Compound  Theory  Remark  Dissociation energy at 0 K [eV]
O⁻ + PdCl dissociation channel of isolated PdOCl⁻  ωB97M-V//ωB97X-D3(BJ)  not checked against measurements; unsure, as CCSD(T) disagrees  4.03
gas-phase dissociation AlCl2(NMe2)⁻ → AlCl(NMe2)⁻ + Cl  ωB97M-V//ωB97X-D3(BJ)  not checked against measurements  3.93
unimolecular decomposition of GeH⁻ to Ge and H⁻ in vacuum  ωB97M-V//ωB97X-D3(BJ)  not checked against measurements; an atom's spin-orbit lowering may be too small  3.10
dissociation of gas-phase SO2F2⁺ into SOF2⁺ and O  ωB97M-V//ωB97X-D3(BJ)  not checked against measurements  3.40
gas-phase dissociation ZnEt(NEt2)⁺ → ZnEt⁺ + NEt2  ωB97M-V//ωB97X-D3(BJ)  not checked against measurements  2.86
gas-phase dissociation GeH3(NEtMe)⁺ → GeH3 + NEtMe⁺ (rearranged)  ωB97M-V//ωB97X-D3(BJ)  not checked against measurements  0.52
the gas-phase dissociation ZnMe(CH2Ph)⁻ → ZnMe + CH2Ph⁻  ωB97M-V//ωB97X-D3(BJ)  not checked against measurements; the ion is at best metastable  1.54
gas-phase dissociation HfCpMe2⁺ → HfCpMe + CH3⁺  ωB97M-V//ωB97X-D3(BJ)  not checked against measurements; spin-contaminated  6.90